{"compound": "CsRbMg2As2", "space_group": "P4mm", "method": "GGA-PBEsol", "conduction-band effective mass [m0]": 0.14}
{"compound": "NaLi2YP2", "space_group": "P-3m1", "method": "PBEsol+SOC", "conduction-band effective mass [m0]": 0.41}
{"compound": "BaMoO4", "space_group": "I41/amd", "method": "LDA", "conduction-band effective mass [m0]": 0.95}
{"compound": "Pb2Sn2MgTe5", "space_group": "R3m", "method": "GGA-PBEsol", "remark": "doubtful: the gap is so narrow that the bands may be inverted", "conduction-band effective mass [m0]": 0.14}
{"compound": "Zr3S2Se4", "space_group": "P3m1", "method": "rVV10", "conduction-band effective mass [m0]": 0.54}
{"compound": "Mg2Bi2AsP", "space_group": "C2", "method": "r²SCAN", "conduction-band effective mass [m0]": 0.17}
{"compound": "Lu2In2Se5S", "space_group": "Cm", "method": "HSE06+D3(BJ)", "conduction-band effective mass [m0]": 0.19}
{"compound": "Rb2SCl4I2", "space_group": "I4/mmm", "method": "GGA-PBEsol", "remark": "doubtful", "conduction-band effective mass [m0]": 0.12}
{"compound": "Na2YBiO4", "space_group": "P2/m", "method": "r²SCAN+D3(BJ)-ATM", "conduction-band effective mass [m0]": 0.49}
{"compound": "Zn2SeTe", "space_group": "I-42d", "method": "HSE", "conduction-band effective mass [m0]": 0.12}
{"compound": "KPbSb", "space_group": "P63mc", "method": "MGGAC", "conduction-band effective mass [m0]": 0.21}
{"compound": "SnGe4S2Te3", "space_group": "Cm", "method": "r²SCAN-L", "remark": "doubtful: it relaxed to a cell whose proportions differ from the given one's by over 8%", "conduction-band effective mass [m0]": 0.29}